When Co(SO4)F [P-1] is calculated with r2SCAN+U, the elastic constant (C44) is 40.3 GPa, the elastic constant (C55) is 29.9 GPa, the elastic constant (C66) is 19.9 GPa, the elastic constant (C14) is 2.6 GPa, the elastic constant (C15) is -14.0 GPa and the elastic constant (C16) is 2.2 GPa.

We ran r2SCAN meta-GGA on L10 MnGa [P4/mmm] and found that its plasma frequency is 3.68 eV, its rms Fermi velocity is 4.72 ×10⁵ m/s, its resistivity times mean free path is 18.9 ×10⁻¹⁶ Ω m², its lowest plasma frequency is 3.13 eV, its highest plasma frequency is 4.59 eV and its resistivity times mean free path along best axis is 12.2 ×10⁻¹⁶ Ω m².

When the Sr-Ni-Ga compound SrNiGa6 [P4/mmm] is calculated with r2SCAN meta-GGA, the resistivity times mean free path along worst axis is 30.0 ×10⁻¹⁶ Ω m².

We ran r2SCAN meta-GGA on NaAcP2S6 [P-1] and found that its distance to the next valence band is 0.04 eV.

We ran HSE06 hybrid DFT on La2Ti3O9 (lanthanum titanium oxide) [P-1] and found that its calculated least direct gap is 4.25 eV and its calculated band gap with spin-orbit coupling is 4.23 eV.

We ran HSE06 hybrid DFT on Rb2CuAuF8 (rubidium copper gold fluoride) [Immm] and found that its calculated least direct gap is 3.34 eV, its calculated band gap with spin-orbit coupling is 2.98 eV and its calculated least direct gap with spin-orbit coupling is 3.04 eV.

When NiCr5S8 (nickel chromium sulfide) [P-1] is calculated with r2SCAN meta-GGA, the bulk modulus is 84 GPa.

When CsLi2TlBr6 (cesium lithium thallium bromide) [P1] is calculated with HSE06 hybrid DFT, the calculated band gap is 2.45 eV.

We ran r2SCAN+U on Na2ScCrF8 (sodium scandium chromium fluoride) [Cmmm] and found that its hole mass (along a) is 33 m_e.

When Ca4PdZn [P4/mmm] is calculated with r2SCAN meta-GGA, the absorption of a small sphere in water (400 to 700 nm) is 54 μm²/μm³ and the absorption of a small sphere in water (700 to 1350 nm) is 5.5 μm²/μm³.

We ran HSE06 hybrid DFT on ErPaV2O8 (erbium protactinium vanadium oxide) [I-4] (remark: 4f moments left out) and found that its sizes of the largest moments within atomic spheres (V) is 0.74 μB.

When RhIn6Sb2 (rhodium indium antimonide) [P-62m] is calculated with r2SCAN+rVV10, the width of hyperbolic range is 0.00 eV and the mean interband ε2 from 800 to 2500 nm is 64.

We ran r2SCAN+U+rVV10 shifted to the HSE06 gap on Na2Mn2Br7 (sodium manganese bromide) [C2/m] and found that its calculated onset above band gap is 0.14 eV, its onset of direct absorption at 10 per μm is 1.08 eV, its direct absorption at 589 nm is 17 per μm and its efficiency of an ideal solar cell 0.5 μm thick by direct absorption is 22.5 %.

We ran r2SCAN meta-GGA on PtSnS [P213] and found that its bulk modulus is 124 GPa.

When ScNiAs2 (scandium nickel arsenide) [P4/nmm] is calculated with r2SCAN meta-GGA, the electrons per atom (filled shells, Sc 3d) is 1.9, the band centre from the Fermi level (filled shells, Sc 3d) is -2.55 eV, the electrons per atom (filled shells, Ni 3d) is 8.9, the band centre from the Fermi level (filled shells, Ni 3d) is -2.12 eV, the electrons per atom (filled shells, As 4s) is 1.7 and the band centre from the Fermi level (filled shells, As 4s) is -11.55 eV.

We ran r2SCAN meta-GGA on the V-Mo compound V3Mo4 [R-3] and found that its interband ε2 (3 eV) is 23 and its interband ε2 (5 eV) is 16.

When YFe2GeSi [I4mm] is calculated with r2SCAN meta-GGA, the resistivity times mean free path along worst axis is 23.3 ×10⁻¹⁶ Ω m² and the spin polarisation of current is 80 %.

We ran r2SCAN meta-GGA on Cs3As5O9 [P31m] and found that its electron density of states mass is 0.68 m_e, its effective density of conduction states at 300 K is 1.4e+19 per cm³, its distance to the next conduction band is 0.82 eV, its hole mass is 4.0 m_e, its hole density of states mass is 6.9 m_e and its effective density of valence states at 300 K is 4.5e+20 per cm³.

When SrAg3Ni4O12 [Im-3] is calculated with r2SCAN+U, the bulk modulus is 173 GPa.

We ran r2SCAN meta-GGA on the Sr-Mg-Au-Zn compound SrMg2Au4Zn [R-3m] and found that its states at the Fermi level per eV per atom of its element (Sr 4d) is 0.49, its states at the Fermi level per eV per atom of its element (Au 5d) is 0.038 and its states at the Fermi level per eV per atom of its element (Zn 3d) is 0.004.

When BiInS (bismuth indium sulfide) [Pnma] is calculated with r2SCAN+rVV10, the elastic constant (C44) is 24.3 GPa, the elastic constant (C55) is 17.7 GPa and the elastic constant (C66) is 23.3 GPa.

We ran r2SCAN shifted to the HSE06 gap on KN3O4 [P21/c] and found that its refractive index at long wavelengths is 1.70, its electronic permittivity is 2.88, its refractive index at 589 nm is 1.74, its birefringence at long wavelengths is 0.337, its birefringence at 589 nm is 0.384 and its Abbe number is 20.

We ran r2SCAN+rVV10 on RbAg2PS4 [I-42m] and found that its electron effective mass is 0.27 electron masses.

When Sr2Cu2S3 [C2/m] is calculated with r2SCAN meta-GGA, the bulk over shear modulus is 3.84, the longitudinal sound speed is 4.31 km/s, the transverse sound speed is 1.89 km/s, the mean sound speed is 2.14 km/s, the Debye temperature is 232 K and the minimum lattice thermal conductivity is 0.60 W/(m K).

We ran r2SCAN meta-GGA on Fe2Ni3Pd4 [C2/m] and found that its electrons per atom (filled shells, Fe 3d) is 6.5, its band centre from the Fermi level (filled shells, Fe 3d) is -3.58 eV, its electrons per atom (filled shells, Ni 3d) is 8.8, its band centre from the Fermi level (filled shells, Ni 3d) is -2.13 eV, its electrons per atom (filled shells, Pd 4d) is 9.3 and its band centre from the Fermi level (filled shells, Pd 4d) is -3.24 eV.

When PrMnO3 (praseodymium manganese oxide) [Pnma] is calculated with r2SCAN+U (remark: 4f levels left out), the net moment without 4f moments is 4 μB per formula unit, the magnetisation without 4f moments is 0.76 T and the spin polarisation at Fermi level percent without 4f moments is 100.

We ran r2SCAN meta-GGA on CaWON2 [Pmc21] and found that its field gradient Vzz (Ca) is -3.42 ×10²¹ V/m², its field gradient's asymmetry (Ca) is 0.88, its quadrupole coupling size (Ca) is 3.37 MHz, its highest NQR line (Ca) is 0.662 MHz, its field gradient Vzz (W) is -32.0 ×10²¹ V/m² and its field gradient's asymmetry (W) is 0.63.

When CaAu2Ga3 [C2/m] is calculated with r2SCAN meta-GGA, the absorption of a small sphere in water (400 to 700 nm) is 15 μm²/μm³ and the absorption of a small sphere in water (700 to 1350 nm) is 3.9 μm²/μm³.

When Nb2B3 (niobium boride) [Cmcm] is calculated with r2SCAN meta-GGA, the electrons per atom (filled shells, Nb 4d) is 4.1, the band centre from the Fermi level (filled shells, Nb 4d) is -3.83 eV, the electrons per atom (filled shells, B 2p) is 2.5 and the band centre from the Fermi level (filled shells, B 2p) is -5.51 eV.

We ran r2SCAN meta-GGA on Ta4MoFe3 [Pmmm] and found that its resistivity times mean free path along worst axis is 16.8 ×10⁻¹⁶ Ω m².

When BaFeCoAs2 [I-4m2] is calculated with r2SCAN meta-GGA, the states at the Fermi level is 0.39 per eV per atom.

We ran r2SCAN+rVV10 on CeEuTe6 (cerium europium telluride) [Amm2] and found that its nearest neighbours (Te–Te) is 3.09 Å, its nearest neighbours (Ce–Te) is 3.21 Å and its nearest neighbours (Eu–Te) is 3.22 Å.